Simulation summary

| Crystal | System | Theory | Remark | Thermodynamic threshold (T = 0 K) [eV] |
|---|---|---|---|---|
| electron-impact fragmentation of C2N2 gas into the anion NCC⁻ and the atomic cation N⁺ | parent molecule: cyanogen | ωB97M-V//ωB97X-D3(BJ) | not checked against measurements | 20.33 |
| gas-phase dissociative electron attachment e⁻ + SiMe3(NEtMe) → SiMe2(NEtMe) + CH3⁻ | - | B2GP-PLYP-D3(BJ)//ωB97X-D3(BJ) | not checked against measurements | 3.81 |
| dissociative attachment of a free electron to PtBr(CO) (gas phase, products Pt(CO)⁻ and Br) | - | CCSD(T)//ωB97X-D3(BJ) | not checked against measurements | 1.29 |
| the gas-phase dissociative ionization e⁻ + Ir(NMe2) → Ir + NMe2⁺ + 2 e⁻ | - | ωB97M-V//ωB97X-D3(BJ) | not checked against measurements; a ground state's spin is unsure; the ion is taken intact, though it has a lower isomer | 11.56 |
| dissociative attachment of a free electron to WSCl4 (gas phase, products WSCl3⁻ and Cl) | - | CCSD(T)//ωB97X-D3(BJ) | not checked against measurements; some of this molecule's thresholds have a large triples correction | 0.41 |
| gas-phase DEA pathway of W(CO)2(NO) with W(CO)(NO)⁻ as the ionic fragment and CO as the neutral fragment | - | PBE0-D3(BJ)//ωB97X-D3(BJ) | not checked against measurements | 0.44 |
| electron-impact ion-pair formation from gas-phase CH2I2 giving CH2I⁺ and I⁻ | - | B2GP-PLYP-D3(BJ)//ωB97X-D3(BJ) | not checked against measurements | 7.51 |
| the gas-phase dissociative ionization e⁻ + NbF5(PH3) → NbF4(PH3) + F⁺ + 2 e⁻ | - | B2GP-PLYP-D3(BJ)//ωB97X-D3(BJ) | not checked against measurements | 22.71 |
| gas-phase dissociative ionization e⁻ + SiH2=NH → SiH2⁺ + NH + 2 e⁻ | parent molecule: silanimine | B2GP-PLYP-D3(BJ)//ωB97X-D3(BJ) | not checked against measurements | 13.57 |
| electron-impact ion-pair formation from gas-phase TaO(OH) giving Ta(OH)⁺ and O⁻ | - | CCSD(T)//ωB97X-D3(BJ) | not checked against measurements; a ground state's spin is unsure | 13.74 |
| gas-phase dissociative ionization e⁻ + MeCH=NH → CH3CNH + H⁺ + 2 e⁻ | parent molecule: ethanimine | r²SCAN-D4//ωB97X-D3(BJ) | - | 17.44 |
| the gas-phase dissociative ionization e⁻ + SiH2(C2H4) → SiH(C2H4)⁺ (rearranged) + H + 2 e⁻ | - | B2GP-PLYP-D3(BJ)//ωB97X-D3(BJ) | not checked against measurements | 10.56 |
| electron-impact ion-pair formation from gas-phase TiClBr2 giving TiBr2⁺ and Cl⁻ | - | CCSD(T)//ωB97X-D3(BJ) | not checked against measurements | 8.98 |
| gas-phase ion-pair formation e⁻ + SnMeEt → SnEt⁺ + CH3⁻ + e⁻ | - | PBE0-D3(BJ)//ωB97X-D3(BJ) | not checked against measurements | 9.09 |
| the gas-phase dissociative ionization e⁻ + Al(OAc)3 → Al(OAc)2 + OAc⁺ (rearranged) + 2 e⁻ | - | B2GP-PLYP-D3(BJ)//ωB97X-D3(BJ) | not checked against measurements | 13.59 |
| gas-phase dissociative ionization e⁻ + GaMe(OAc) → GaMe + OAc⁺ (rearranged) + 2 e⁻ | - | CCSD(T)//ωB97X-D3(BJ) | not checked against measurements | 10.80 |
| the gas-phase dissociative ionization e⁻ + TaCl4(OtBu) → TaCl3(OtBu) + Cl⁺ + 2 e⁻ | - | r²SCAN-D4//ωB97X-D3(BJ) | not checked against measurements | 17.06 |
| dissociative attachment of a free electron to GeH2I2 (gas phase, products GeH2I⁻ and I) | - | ωB97M-V//ωB97X-D3(BJ) | not checked against measurements | 0.06 |
| gas-phase dissociative ionization e⁻ + AlH2(OMe) → AlH(OMe) + H⁺ + 2 e⁻ | - | CCSD(T)//ωB97X-D3(BJ) | not checked against measurements | 17.20 |
| electron-attachment-induced dissociation of gaseous CrBr into Cr⁻ and a neutral bromine atom | - | CCSD(T)//ωB97X-D3(BJ) | not checked against measurements; includes a large, rough spin-orbit shift | 2.68 |
| gas-phase dissociative ionization e⁻ + CoCl2(NCMe) → CoCl2 + MeCN⁺ + 2 e⁻ | NCMe: acetonitrile | ωB97M-V//ωB97X-D3(BJ) | not checked against measurements | 12.71 |
| gas-phase electron-impact dissociative ionization e + WF5(OH) → WF5⁺ + OH + 2e | - | r²SCAN-D4//ωB97X-D3(BJ) | not checked against measurements | 13.09 |
| the gas-phase dissociative ionization e⁻ + SnF3Cl → SnF3 + Cl⁺ + 2 e⁻ | - | ωB97M-V//ωB97X-D3(BJ) | not checked against measurements | 16.53 |
| dissociative ionization of gaseous CoI2 into CoI + I⁺ + 2 e⁻ by electron impact | - | ωB97M-V//ωB97X-D3(BJ) | not checked against measurements; includes a large, rough spin-orbit shift | 13.07 |
| gas-phase ion-pair formation e⁻ + Rh(EtCp)(CO)2 → Rh(EtCp)(CO)⁻ + CO⁺ + e⁻ | - | PBE0-D3(BJ)//ωB97X-D3(BJ) | not checked against measurements | 14.94 |
| the gas-phase dissociative ionization e⁻ + ZrCp(NH2)3 → Zr(NH2)3⁺ + Cp + 2 e⁻ | - | ωB97M-V//ωB97X-D3(BJ) | not checked against measurements | 9.86 |
| gas-phase ion-pair formation e⁻ + AlMe2(O2CH) → AlMe2⁺ + O2CH⁻ + e⁻ | - | CCSD(T)//ωB97X-D3(BJ) | not checked against measurements | 8.78 |
| the gas-phase dissociative ionization e⁻ + BMe2(NCO) → BMe2 + NCO⁺ + 2 e⁻ | - | CCSD(T)//ωB97X-D3(BJ) | not checked against measurements | 17.54 |
| gas-phase dissociative ionization e⁻ + SnMe3I → SnMe3 + I⁺ + 2 e⁻ | - | r²SCAN-D4//ωB97X-D3(BJ) | not checked against measurements | 13.39 |
| gas-phase dissociative ionization e⁻ + IrCp(chd) → IrCp⁺ + chd + 2 e⁻ | chd: 1,3-cyclohexadiene | PBE0-D3(BJ)//ωB97X-D3(BJ) | not checked against measurements | 11.35 |
| the gas-phase dissociative electron attachment e⁻ + Mo(CO)5(OH2) → Mo(CO)5⁻ + H2O | - | ωB97M-V//ωB97X-D3(BJ) | not checked against measurements | -1.02 |
| gas-phase dissociative ionization e⁻ + TiCl3(NMe2) → TiCl3⁺ + NMe2 + 2 e⁻ | - | PBE0-D3(BJ)//ωB97X-D3(BJ) | not checked against measurements | 11.97 |